We ran DFT (r2SCAN) on Al1 Mn1 Ni2 (P4/mmm) and found that its lowest zone-center optical phonon frequency (negative if imaginary) is 195.4 cm-1. When Co1 O6 Sr2 V1 (Fm-3m) is calculated with HSE12, the calculated band-gap energy is 3.15 eV. We ran hybrid DFT (HSE06) on Zr3Co3Zn2Hg (Amm2) (Amm2 order with 50% unlike pairs) (remark: doubtful: it includes the strain energy of another functional's geometry) and found that its total energy with respect to the Amm2 configuration with 33% unlike-atom pairs is -53.88 meV per atom. We ran hybrid DFT (HSE06) on UV2 (Fd-3m) and found that its near-Fermi-level density of states (DOS, window half-width ≈ 0.2 eV) is 1.318 states/eV per atom. We ran GW (G0W0 from HSE06) on As1 B6 P5 (Cm) and found that its calculated smallest valence-to-conduction band gap at the same k-point is 2.235 eV. We ran DFT-PBEsol on Al3 Hf2 Zr2 (P6/mmm) (-1% biaxial strain in the (0001) plane) and found that its calculated band-gap energy is 0.00 eV. When Sr2ScPt4Ga3 (P-4m2) is calculated with hybrid DFT (HSE06) (remark: doubtful: it includes the strain energy of another functional's geometry), the enthalpy of formation is -1.01 eV atom⁻¹. When F1 O4 Rb3 (I4/mmm) is calculated with SevenNet-0 (machine-learned potential), the c44 is 6.69 GPa, the ν (Hill average) is 0.277, the polycrystalline longitudinal sound velocity is 3.194 km/s, the transverse sound velocity v_t of the polycrystalline aggregate is 1.775 km/s and the θ_D^el is 210.8 K. When Ag4In3 (I4/mmm) (at 5 GPa) is calculated with DFT (r2SCAN), the volume change is -5.645 %. We ran MS-B86bl on Ti3SnO (Pm-3m) (remark: doubtful) and found that its volume per atom is 15.0 Å^3/atom. When MoMnAs (P-43m) is calculated with hybrid DFT (HSE06), the volume per atom is 14.9 Å^3/atom. We ran DFT-PBEsol on Cu1 P1 Te3 (P42/mnm) (-2.25% biaxial strain in the (001) plane) and found that its near-Fermi-level density of states (DOS, window half-width ≈ 0.4 eV) is 0.449 states/eV per atom.